With PBEsol ΔSCF on r2SCAN+rVV10 geometries, we obtain for a Cl atom (bonded to Ti of the surface) of the adsorbed product of the step MoO2Cl2 → MoO2Cl* + Cl* on clean (100)-oriented TiN surface (surface coverage 0.86 nm⁻²) (remark: not checked against measurements; the product may have lower forms) a Cl 2p3/2 CLS vs. Mo-bonded Cl in gas-phase MoO₂Cl₂ (WF of the adsorbate-free surface added) of -5.67 eV.
With rev-vdW-DF2//r2SCAN+rVV10, we obtain for the reaction Ru(tmm)(CO)3 → Ru(tmm)(CO)2* + CO (Ru(tmm)(CO)3 = tricarbonyl(trimethylenemethane)ruthenium) at a full inhibitor layer of acetylacetone (enol) (bound by Hacac + OH* → C5H7O2* + H2O; 3.0 per nm²), less one molecule per cell, on hydroxylated m-ZrO₂(1̄11) surface (4.5 bridging OH/nm²) (1.33 nm² supercell) (remark: not checked against measurements; a spectator ligand has slipped on or left its metal; the reference layer relaxed to a lower form) an ETS relative to the separated reactants of 1.61 eV, an activation energy from the adsorbed state of 2.10 eV, an ETS(inhibited) − ETS(uninhibited), each at its best site of 0.69 eV, a final-state energy with products adsorbed, relative to reactants at infinite separation of 1.32 eV and a reaction energy including product desorption, relative to the separated reactants of 1.44 eV.
With RPBE ΔSCF on r2SCAN+rVV10 geometries, we obtain for a Cl atom (bonded to Mo, and to 2 Cu of the surface; one of 2 alike) of intact adsorbed MoOCl4 on bare (111)-oriented copper surface (surface coverage 1.14 nm⁻²) (remark: not checked against measurements; at best metastable, as a reacted form is lower) a Cl 2p3/2 CLS vs. Mo-bonded Cl in gas-phase MoOCl₄ (WF of the adsorbate-free surface added) of -2.24 eV.
With r²SCAN, we obtain for (N₂)_i in a-InGaO (In:Ga = 3:1) (vs. gas-phase N₂, Fermi level set to the CB edge, site by a void, relaxed structure for q = 0: N₂ molecule, zero metal coordination on each N) (remark: a learned potential made the glass; not checked against measurements; without dispersion; one site in one model) a charged-state formation energy (q = 0) of 1.19 eV.
Calculations on the reaction N-H* + SiMe3(NMe2) → N-SiMe3* + HNMe2 (first ligand exchange) on silicon (100)-(2×1) surface passivated with one NH₂ and one H per dimer, NH₂ groups in a line on one side of the dimer row (1.18 nm² surface cell) with ωB97M-V//r2SCAN+rVV10 with a CCSD(T) cluster correction (remark: r2SCAN+rVV10 missed its lab check on barriers) yield an activation barrier relative to the adsorbed state of 1.27 eV, an ETS relative to separated reactants of 0.73 eV, an activation energy of the reverse reaction starting from the adsorbed products of 1.57 eV and an overall energy barrier including desorption (largest rise from any state to a later one) of 1.27 eV.
With r2SCAN+rVV10, we obtain for a freestanding HfO₂ membrane with (011) faces and 8 cation layers, derived from the monoclinic P21/c polymorph (1 NH₃ adsorbed on each surface per 37 Å² cell) (remark: not checked against measurements; sensitive to the arrangement of H; the k-mesh can miss a band edge) an Eea relative to the bulk conduction-band edge (mean of both sides) of 1.60 eV.
Calculations on gaseous GaMe2(iPr)⁺ (doublet, cation of: isopropyldimethylgallium) with ωB97X-D3(BJ) yield a q_Hirshfeld(Ga) of 0.65 e, a Hirshfeld charge per methyl ligand of -0.01 e, a Hirshfeld (stockholder) charge of the propan-2-yl group of 0.36 e, a Hirshfeld spin density on Ga of 0.15, a spin population (Hirshfeld) of each Me ligand of 0.05 and a Hirshfeld spin population on the isopropyl ligand of 0.76.
Calculations on Co at the coincidence interface between Ru(0001) and bilayer graphene (most stable site, one solute atom per 0.82 nm², matched at 13:16 surface cells, rotated by 13.9°, graphene strained by -1% and -1%) with r2SCAN+rVV10 (remark: an idealized interface, with no sites tried inside the graphene) yield a minimum Co-Ru distance from the solute of 2.50 angstrom, a minimum Co-C distance from the solute of 3.03 angstrom, a Bader charge on the Co solute atom of 0.24 e, a Hirshfeld spin moment of the Co solute of 1.82 Bohr magnetons and a site volume of the Co solute from Voronoi tessellation of 14.4 Å³.